{"formula": "trigonal MoNbS2Se2", "sg": "No. 156", "case": "neutral Mo vacancy (V_Mo), 24-atom cell", "xc": "PBE+D3(BJ)", "mean outward relaxation of the nearest neighbours around the defect [Å]": 0.028, "displacement d_max of the most displaced host atom [Å]": 0.441}